formula & space group & case & theory & specific surface energy [J/m^2] \\
\hline
Mo₂C & Pnnm & (011) slab & r²SCAN & 2.54 \\